DFT results

Crystal & System & Theory & Remark & Portion of the band attributable to the stated motion [%] \\
\hline
a-SiO2 surface at a coverage of 4.1 OH/nm² & band of the twist of CH2 bonded to two C (mixed with the twist of CH2 bonded to C and Si; one mode per cell) at the reacting site before the step O-H* + O-Si(nPr)Cl2* → (O)2Si(nPr)Cl* + HCl (earlier: Si(nPr)Cl3 binds at O-H and loses Cl as HCl), slab model with a cell area of 1.5 nm² & r²SCAN+rVV10 & one small patch, and a learned potential made the glass & 70 \\